According to PBE+D3(BJ), ordered In0.5Ga0.5BiO3 (space group R3) (remark: doubtful: it includes the strain energy of another functional's geometry) has a mixing energy relative to In3GaO6 and Bi3GaO6 in the R3 structure of -42.69 meV/atom.